Calculated properties

crystal  symmetry  case  method  remark  result
(010)-oriented monoclinic HfO2 between two (001)-oriented TiN electrodes  -  O atom (bonded to 1 Mg at 2.05 Å and 3 Hf at 2.11 to 2.19 Å; bonded to the added Mg; 4.3 Å into the monoclinic HfO2(010) from the electrode's outer plane) at Mg on Hf's site (3.2 Å into the monoclinic HfO2(010) from the electrode's outer plane) in a stack  r²SCAN ΔSCF  atoms' shifts narrowly missed their lab check; one small model of the interface; the stack has a lower, rebuilt form; the shift's zero is unsure by a few tenths of an eV  ΔEB(O 1s) with respect to the mean EB 3 to 5.5 Å from the metal in monoclinic HfO2(010) without the defect 0.00 eV
amorphous Ga-Zn oxide (Ga:Zn = 2:1)  -  O atom (bonded to 3 Ga; 2.96 Å from the defect) at interstitial H (charge -1; as a hydroxyl; nearest metals Ga at 2.4 Å, Ga at 2.4 Å, Ga at 2.6 Å, Ga at 2.9 Å and Ga at 3.0 Å)  HSE06 on r²SCAN geometries  such values missed their lab check; a learned potential made the glass; metals trap two of the electrons; includes a lasting rearrangement of the glass  ¹⁷O quadrupolar coupling constant C_Q 4.55 MHz
zinc blende GaP  F-43m  Os atom occupying a Ga lattice site (OsGa), total magnetic moment 1 μB for q = 0 and 2 μB for q = -1  DFT (r2SCAN)  the spin is unsure; such barriers missed their lab check, and real ones can be far lower  Marcus barrier for conduction-band electron capture by the 0 charge state 0.25 eV; ΔEb for h⁺ capture (Marcus), initial charge state -1 2.04 eV
ZnSe (F-43m) with Al on 1.56% of the Zn sites (3.4×10²⁰ cm⁻³)  -  periodic array of neutral dopants, at the undoped r2SCAN lattice, no spin-orbit coupling  LAK on r²SCAN geometries  the same calculation in HSE06 missed its lab check  theoretical doping-induced change in the separation of the host-like conduction and valence band edges -0.011 eV